DFT results

InLaSe3 (No. 11); OFR2; mean electron mass: 0.24 electron masses
RuGeSi(001) surface (No. 129), t_film = 5.4 Å; mBEEF; density of states within about 0.2 eV of the Fermi level: 0.524 states/eV per atom